[PET-OMat-S (machine-learned potential)] HfMnRhFe in F-43m: formation energy = -0.30 eV per atom
[PBEsol] PbGeAs2O8 in C2/m, no. 12: electron effective mass = 0.50 electron masses
[PBEsol] ScP (scandium monophosphide) in P-6m2, no. 187, uniaxial strain ∥ [11-20]: -1.5%: density of states within about 0.2 eV of the Fermi level = 0.149 states/eV per atom, energy relative to the unstrained cell = 1.767 meV/atom, uniaxial stress, positive in tension = -1.941 GPa
[r2SCAN] Pd3Te8 in R-3, no. 148, under 2 GPa pressure: lattice constant a = 9.397 Å, lattice constant c = 10.73 Å, density = 8.136 g/cm³, mean distance to the nearest neighbour = 2.677 Å, shortest distance from Te to its first shell of neighbours = 2.663 Å, longest distance from Te to its first shell of neighbours = 3.158 Å
[r2SCAN] La3B2C2As2 in C2/m, no. 12: volume = 21.0 Å³ per atom
[HSE06+BSE] AlHf2NbO8 in I-4m2, no. 119, ε_biax = -2.4% in the (001) plane, all other strains zero: reflectance at 589 nm = 13.79 %, refractive index at 589 nm = 2.181
[PET-MAD-S 1.6 (machine-learned potential)] NaBaLaBr6 in P3: volume = 30.7 Å³ per atom
[MACE-MPA-0 (machine-learned potential)] Ta2CN in P3m1: formation energy = -0.46 eV per atom